{"formula": "InP (F-43m) with Be on 1.56% of the In sites (3.1×10²⁰ cm⁻³)", "case": "periodic array of neutral dopants, at the undoped r2SCAN+rVV10 lattice, no spin-orbit coupling", "xc": "TASK on r²SCAN geometries", "remark": "not checked against measurements", "band velocity relative to the undoped band's (corrected for the array's band folding, at the Fermi surface)": 0.98, "spectral weight kept by the unfolded band (at the Fermi surface) [%]": 98, "share of the band on Be (at the Fermi surface) [%]": 0.2, "share of the band on the replaced atom before doping (at the Fermi surface) [%]": 0.4}
{"formula": "GaN (space group P63mc) doped with 1.2×10²¹ cm⁻³ Te (2.78% of the N sublattice)", "case": "periodic dopants in the neutral charge state, lattice vectors of the r2SCAN-relaxed undoped host, spin-orbit effects omitted", "xc": "r2SCAN", "remark": "not checked against measurements", "band velocity relative to the undoped band's (corrected for the array's band folding, at the Fermi surface)": 0.97, "spectral weight kept by the unfolded band (at the Fermi surface) [%]": 86, "share of the band on Te (at the Fermi surface) [%]": 0.6, "share of the band on the replaced atom before doping (at the Fermi surface) [%]": 1.8}
{"formula": "diamond-structure Ge (Fd-3m) in which Al replaces 1.85% of the atoms (N_Al = 8.1×10²⁰ cm⁻³)", "case": "neutral dopants in a periodic supercell, undoped r2SCAN lattice parameters, without SOC, CBM taken at L", "xc": "r2SCAN", "remark": "not checked against measurements", "band velocity relative to the undoped band's (corrected for the array's band folding, at the Fermi surface)": 0.99, "spectral weight kept by the unfolded band (at the Fermi surface) [%]": 96, "share of the band on Al (at the Fermi surface) [%]": 2.1, "share of the band on the replaced atom before doping (at the Fermi surface) [%]": 1.9}
{"formula": "In2O3 (Ia-3) with Ga on 6.25% of the In sites (1.9×10²¹ cm⁻³)", "case": "periodic array of neutral dopants, site beside 6 O, at the undoped r2SCAN lattice, site symmetry -3, no spin-orbit coupling", "xc": "r2SCAN", "remark": "not checked against measurements; another form is close in energy, and other methods may prefer it", "band velocity relative to the undoped band's (corrected for the array's band folding, conduction band, at the level that one electron per dopant would reach)": 0.99, "spectral weight kept by the unfolded band (conduction band, at the level that one electron per dopant would reach) [%]": 99, "share of the band on Ga (conduction band, at the level that one electron per dopant would reach) [%]": 2.1, "share of the band on the replaced atom before doping (conduction band, at the level that one electron per dopant would reach) [%]": 3.5}